Calculated properties

HSE06 hybrid DFT predicts that La3Ni2N3Sb2 [I4/mmm] has a calculated electronic band gap of 0.00 eV.
HSE06 hybrid DFT gives rhombohedral Cs1 O2 Tl1(11-20) surface [R-3m] (3.5 Å film) a calculated electronic band gap of 3.02 eV.
DFT (PBEsol) gives the (100) surface of Cu2O [Cmcm] (7.4 Å film) a calculated electronic band gap of 0.96 eV. Measurements on bulk Cu2O (cuprite, Pn-3m) find a band gap of 2.1 eV.
HSEsol predicts that orthorhombic Mg1 S4 Se1 Zn4(100) surface [Imm2] (3.9 Å film) has a calculated electronic band gap of 3.67 eV.